DFT results

| crystal | space group | functional | result |
|---|---|---|---|
| Co9Ti2Ta | P-3m1 | PBEsol | electronic DOS in a window of about ±0.4 eV centered on the Fermi energy 1.313 states/eV per atom; modulus of rigidity (Hill average) 131.4 GPa; VRH Young's modulus 335.9 GPa; frequency of the highest optical mode at Γ in the computed cell 300.5 cm^-1; νH 0.278; longitudinal wave speed cL in a polycrystal 6.541 km s⁻¹ |
| InBaO3 | Pm-3m | HSE06 | electronic DOS in a window of about ±0.4 eV centered on the Fermi energy 0.524 states/eV per atom |
| Si2GeC | P-4m2 | r2SCAN | electronic DOS in a window of about ±0.4 eV centered on the Fermi energy 0.135 states/eV per atom |
| Au6Nb3Ta | Amm2 | r2SCAN | electronic DOS in a window of about ±0.4 eV centered on the Fermi energy 0.665 states/eV per atom; frequency of the highest optical mode at Γ in the computed cell 200.0 cm^-1; ΔE_mix vs. I4/mmm Nb2Au3 and I4/mmm Ta2Au3 -1.015 meV per atom |